DFT results

compound; case; method; remark; result
amorphous InGaZnO4 of low density (5.53 g/cm³); "In atom (bonded to 5 O; 3.28 Å from the defect) at an O vacancy with one H 2.7 Å away (charge -1; as H on metal; the missing O was bonded to 2 In and 1 Zn; the metals nearest to the vacant site are Zn at 1.7 Å, In at 1.7 Å, In at 2.3 Å, Zn at 3.2 Å and In at 3.3 Å)"; r2SCAN meta-GGA; "not checked against measurements; a learned potential made the glass; metals trap two of the electrons, and in HSE06 such forms are almost never as stable as charge +1; without the cell's charged background, about 0.2 eV higher per unit of positive charge; with the core hole its sign may differ"; "initial-state In 1s binding-energy shift (relative to its element's mean in the defect-free film) -0.10 eV; initial-state In 1s binding-energy shift (relative to the same atom without the defect) -0.01 eV"
formation of B(CH2)(CH3)2 and HF from B(CH3)3 and a free F atom via gas-phase abstraction; -; PBE0-D3(BJ)//ωB97X-D3(BJ); -; reaction enthalpy at 298 K -159.3 kJ/mol
wurtzite AlN with Mg on 25% of the cation sites and V on 12.5% of the cation sites; stress-free, one quasi-random Al30Mg12V6N48 cell, uniform polarization reversal through the layered hexagonal structure; r2SCAN+rVV10; not checked against measurements; "switching barrier 79.2 meV per formula unit; energy of the reversed state relative to the start, with the dopants left in place -1.1 meV per formula unit; spontaneous polarization (half the charge switched along c) 127.9 μC/cm²"
amorphous phase of Ga2O3; reaction Ga-O + NH3 → Ga-NH2 + H-O of one molecule with one Ga-O bond, attack at Ga 4-fold coordinated by O, leaving O 2-fold coordinated by Ga with a 103° bond angle, one 1.79 Å bond chosen for low TS and product energies; r2SCAN+rVV10; "this method missed its lab check on reaction energies; a learned potential made the glass; other bonds change too; the search is unsure in glasses with a metal; the attacked bond doesn't fully break; includes a lasting rearrangement of the glass"; "free energy of reaction (each gas at 1 bar, 25 °C) -0.59 eV; free energy of reaction (each gas at 1 bar, 400 °C) 0.04 eV; free energy of reaction (each gas at 1 bar, 900 °C) 0.85 eV"